HSE06 + spin-orbit coupling gives BeP2 [P41212] an a-axis electrical conductivity per relaxation time σ/τ of the undoped material at 900 K of 1.9e-05 ×10¹⁸ per Ω m s and a ratio of c-axis electrical conductivity to relaxation time at 900 K without doping of 3.2e-05 ×10¹⁸ per Ω m s.

HSE06 + spin-orbit coupling predicts that SrBiS$_{2}$F [P4/nmm] has an a-axis electrical conductivity per relaxation time σ/τ of the undoped material at 300 K of 2.1e-05 ×10¹⁸ per Ω m s.

HSE06 + spin-orbit coupling predicts that VFeRuAl [F$\bar{4}$3m] has a 300 K conductivity-to-relaxation-time ratio (undoped) of 1.9e-06 ×10¹⁸ per Ω m s.

HSE06 + spin-orbit coupling gives K$_{2}$PtTe$_{2}$ [Immm] a 600 K conductivity-to-relaxation-time ratio (undoped) of 2.4e-05 ×10¹⁸ per Ω m s and a 900 K conductivity-to-relaxation-time ratio (undoped) of 0.0037 ×10¹⁸ per Ω m s.

HSE06 + spin-orbit coupling predicts that monoclinic Ag$_{3}$VO$_{4}$ has an electrical conductivity per relaxation time σ/τ of the undoped material in its most conductive direction at 900 K of 6.2e-05 ×10¹⁸ per Ω m s, a σ/τ (no doping, second principal direction, T = 900 K) of 2.2e-05 ×10¹⁸ per Ω m s and an undoped σ/τ along the least conducting axis at 900 K of 1.9e-05 ×10¹⁸ per Ω m s.

r2SCAN + spin-orbit coupling predicts that Ag$_{4}$Bi$_{2}$O$_{5}$ [Pnna] has a 900 K conductivity-to-relaxation-time ratio (undoped) of 6.4e-05 ×10¹⁸ per Ω m s.

r2SCAN + spin-orbit coupling gives Sc$_{2}$O$_{2}$Se [P6$_{3}$/mmc] an a-axis electrical conductivity per relaxation time σ/τ of the undoped material at 600 K of 1.6e-05 ×10¹⁸ per Ω m s and a ratio of c-axis electrical conductivity to relaxation time at 600 K without doping of 4.7e-06 ×10¹⁸ per Ω m s.

HSE06 + spin-orbit coupling predicts that Ag$_{2}$CdSnS$_{4}$ [Pm] has a 300 K conductivity-to-relaxation-time ratio (undoped) of 0.00039 ×10¹⁸ per Ω m s, a 600 K conductivity-to-relaxation-time ratio (undoped) of 0.064 ×10¹⁸ per Ω m s and a 900 K conductivity-to-relaxation-time ratio (undoped) of 0.44 ×10¹⁸ per Ω m s.